Calculated properties

* the gas-phase dissociative electron attachment e⁻ + Ta(NtBu)(NMe2)3 → Ta(NtBu)(NMe2)2 + NMe2⁻: r²SCAN-D4//ωB97X-D3(BJ) (remark: not checked against measurements) thermochemical threshold energy at 0 K 3.35 eV
* gas-phase DEA reaction CoOI + e⁻ → CoI⁻ + O: CCSD(T)//ωB97X-D3(BJ) (remark: not checked against measurements; a ground state's spin is unsure) thermochemical threshold energy at 0 K 2.86 eV